DFT results

formula & case & functional & average distance from platinum to the coordinated carboxyl oxygen [angstrom] & average Pt–OH₂ bond length [angstrom] & number of H-bonds donated to outer-shell waters & count of accepted hydrogen bonds from outer-sphere water \\
\hline
[Pt(C$_2$O$_4$)(H$_2$O)$_2$] (solvent: water) & square planar, singlet, ligand bound by 2 carboxyl O; ligand, in any protonation state: oxalate & B3LYP-D4/C-PCM with 12 explicit outer waters & 2.016 & 2.048 & 4 & 4 \\